Computed values

Hf2VZn in P4/mmm by PET-OMat-S (machine-learned potential) → formation energy from the elements -0.05 eV per atom
Nb4Rh in R-3m by DFT (r2SCAN) → formation energy from the elements -0.18 eV per atom
BaAuZn2Si in I4mm by DFT (PBEsol) → formation energy from the elements -0.43 eV per atom
NaBaNb2O6 in P4/mmm by DFT (r2SCAN) → formation energy from the elements -2.93 eV per atom
NaLuPo2 in R-3m by DFT (PBEsol) → formation energy from the elements -0.96 eV per atom
Ca6SnGeO2 in Pmma by GAM (remark: doubtful: it includes the strain energy of another functional's geometry) → formation energy from the elements -1.20 eV per atom
MgLa2Cu2 in P4/mbm by DFT (r2SCAN) → formation energy from the elements -0.19 eV per atom
Ca3SeC3 in P-6m2 by DFT (r2SCAN) → formation energy from the elements -0.82 eV per atom
NaLi2Sb in Fm-3m by DFT (r2SCAN) → formation energy from the elements -0.70 eV per atom
CuZrF6 in C2/m by r²SCAN+rVV10 (remark: doubtful: it includes the strain energy of another functional's geometry) → formation energy from the elements -3.17 eV per atom
Pt2AgSe3 in P-3m1 by TPSS (remark: doubtful: it includes the strain energy of another functional's geometry) → formation energy from the elements -0.23 eV per atom
YMn4Si2 in Cmmm by r²SCAN+rVV10 (remark: doubtful: it includes the strain energy of another functional's geometry) → formation energy from the elements -0.29 eV per atom